Computed values

| crystal | space group | theory | remark | mh* (harmonic average over directions) [mₑ] |
|---|---|---|---|---|
| K2O6SbTa | Fm-3m | DFT-PBE | doubtful | 1.394 |